Simulation summary

According to RPBE//r²SCAN+rVV10, the etch step (*O)3SiF + HF(g) + NH3(g) → (*O)2SiF2 + *OH + NH3(g) (HF breaking the Si-O back bond, with NH3 as the proton's relay) on α-cristobalite SiO2(101) with 4.9 NH2 per nm² (1.63 nm² cell) (remark: not checked against measurements; a better way to the gas may need less; the surface is metastable, as it has a lower form) has a desorption energy of the gas-phase product of -0.14 eV. According to r²SCAN+rVV10, the etch step (*N)2(*NH)Si(OH) + H2O(g) + NH3(g) → (*N)2Si(OH)2···*NH2 + NH3(g) (H2O adding across the Si-N back bond (to *NH), with NH3 as the proton's relay) on β-Si3N4(0001) with 6.0 × 10¹⁴ NH2/cm² and 6.0 × 10¹⁴ NH/cm² (A_cell = 1.50 nm²) (remark: not checked against measurements; a better way to the gas may need less) has a desorption energy of the gas-phase product of 0.46 eV. At the r²SCAN+rVV10 level, the reaction NH3(g) + CH3* → NH2* + CH4(g) (exchange with a surface group; the molecule's H atom bonds to the surface group's C atom, and the rest of the molecule stays on the surface) at a surface Ga atom on otherwise H-covered GaN(0001), strained by −1.5% in its plane (H on three top atoms in four, a neighbouring Ga bears H, 1.02 nm² cell) (remark: not checked against measurements; includes a rearrangement after desorption) shows a product desorption energy of -0.14 eV.